1. lithium tin nitride Li2SnN2 (P-3m1), (10-11) surface, slab thickness = 7.6 Å: DFT-PBE E_surf 0.72 J/m^2